Simulation summary

orthorhombic HfPtCo2Ni2 (Imm2), (1,1) superlattice | PBEsol+DMFT | calculated band-gap energy: 0.00 eV